First-principles data

Mo3Rh [Pm-3n] by PET-OMAD-S (machine-learned potential) -> compression modulus 262 GPa
ordered CdS0.2Te0.8 [I-4] by HISS -> cell volume per atom 33 A^3/atom
ZnGa4As4S [R3m] by DFT (LDA) -> calculated lowest direct bandgap 0.493 eV
CaIn2O4 [Fd-3m] by hybrid DFT (HSE06) -> calculated energy gap 3.6 eV; vs observed: CaIn2O4 (Pnma): band gap = 3.2 eV (powder, approximate, RuO2-loaded photocatalyst)
ordered Cd0.5Hg0.5Be2S3 [P3m1] by PET-OMat-S (machine-learned potential) -> minimum optical phonon frequency ω_min at the Γ point (imaginary modes negative) 15.59 1/cm
MgHfF6 [R-3] by hybrid DFT (HSE06) -> elastic stiffness coefficient c33 104.3 GPa, elastic stiffness coefficient c44 62.12 GPa, Poisson's ratio (Hill) 0.273, longitudinal wave velocity of the polycrystalline aggregate 5.464 km/s, transverse elastic wave velocity in the polycrystal 3.052 km/s, θ_D from the mean sound velocity 402.7 K
titanium copper germanide (Ti2CuGe) [P4/mmm] by HSEsol -> average DOS within approximately ±0.2 eV of the Fermi level 0.676 states/eV per atom, mean Fermi velocity ⟨v_F⟩ 3.422 10⁵ m/s
PdPt3Ag2Ga2 intermetallic [I4mm] by DFT-PBEsol -> cell volume per atom 15 A^3/atom